formula, symmetry, functional, result
tetragonal GaPt₉Cr₂, "P4/mmm, No. 123", r²SCAN, occupation n_4p per Ga atom 2.2; normalized first moment of the occupied Ga 4p projected density of states about E_F -5.02 eV
tetragonal RuCr₂Ta₃, "P4/mmm, No. 123", r²SCAN, occupation n_5d per Ta atom 3.9; normalized first moment of the occupied Ta 5d projected density of states about E_F -2.59 eV; occupation n_3d per Cr atom 5.2; normalized first moment of the occupied Cr 3d projected density of states about E_F -1.62 eV; occupation n_4d per Ru atom 7.3; normalized first moment of the occupied Ru 4d projected density of states about E_F -3.31 eV
orthorhombic K₃Ga₂P₃O₁₂, "Pna2₁, No. 33", r²SCAN, occupation n_3p per P atom 1.1; barycentre of the filled part of the P 3p band referenced to the valence band edge E_v -4.97 eV; occupation n_2p per O atom 5.0; barycentre of the filled part of the O 2p band referenced to the valence band edge E_v -2.81 eV
Bi6WO12, R-3, r²SCAN, occupation n_2p per O atom 5.0; barycentre of the filled part of the O 2p band referenced to the valence band edge E_v -2.60 eV
monoclinic TiSr₂S₈O₂₈, "P2₁/c, No. 14", r²SCAN, occupation n_3d per Ti atom 2.0; barycentre of the filled part of the Ti 3d band referenced to the valence band edge E_v -4.84 eV; occupation n_3p per S atom 1.3; barycentre of the filled part of the S 3p band referenced to the valence band edge E_v -6.71 eV; occupation n_2p per O atom 4.8; barycentre of the filled part of the O 2p band referenced to the valence band edge E_v -3.34 eV
LiCr5Te8, F-43m, r2SCAN+rVV10, occupation n_3d per Cr atom 4.9; normalized first moment of the occupied Cr 3d projected density of states about E_F -1.99 eV; occupation n_5s per Te atom 1.8; normalized first moment of the occupied Te 5s projected density of states about E_F -11.03 eV; occupation n_5p per Te atom 4.5; normalized first moment of the occupied Te 5p projected density of states about E_F -2.64 eV
orthorhombic Ga₉Pd₂Sr₃, "Immm, No. 71", r²SCAN, occupation n_4d per Pd atom 9.3; normalized first moment of the occupied Pd 4d projected density of states about E_F -3.24 eV; occupation n_4s per Ga atom 1.2; normalized first moment of the occupied Ga 4s projected density of states about E_F -6.41 eV; occupation n_4p per Ga atom 2.3; normalized first moment of the occupied Ga 4p projected density of states about E_F -2.91 eV
tetragonal CuPt₄Ba₂Ge₃, "P-4m2, No. 115", r²SCAN, occupation n_4s per Ge atom 1.6; normalized first moment of the occupied Ge 4s projected density of states about E_F -8.80 eV; occupation n_4p per Ge atom 3.0; normalized first moment of the occupied Ge 4p projected density of states about E_F -3.56 eV
Ca(SH)I, P63mc, r2SCAN+rVV10, occupation n_1s per H atom 0.5; barycentre of the filled part of the H 1s band referenced to the valence band edge E_v -4.43 eV; occupation n_3p per S atom 5.0; barycentre of the filled part of the S 3p band referenced to the valence band edge E_v -1.82 eV; occupation n_5p per I atom 5.7; barycentre of the filled part of the I 5p band referenced to the valence band edge E_v -1.09 eV
Zn2CrV3O8, R-3, r2SCAN+U, occupation n_2p per O atom 5.1; barycentre of the filled part of the O 2p band referenced to the valence band edge E_v -4.71 eV
orthorhombic Sc₃Sb₂Te, "Immm, No. 71", r2SCAN+rVV10, occupation n_3d per Sc atom 1.9; normalized first moment of the occupied Sc 3d projected density of states about E_F -2.79 eV; occupation n_5s per Sb atom 1.6; normalized first moment of the occupied Sb 5s projected density of states about E_F -9.96 eV; occupation n_5p per Sb atom 4.0; normalized first moment of the occupied Sb 5p projected density of states about E_F -3.05 eV
SrCa2PdPt6B2, R-3m, r²SCAN, occupation n_4d per Pd atom 9.5; normalized first moment of the occupied Pd 4d projected density of states about E_F -2.61 eV; occupation n_5d per Pt atom 9.0; normalized first moment of the occupied Pt 5d projected density of states about E_F -3.71 eV; occupation n_2p per B atom 2.6; normalized first moment of the occupied B 2p projected density of states about E_F -5.26 eV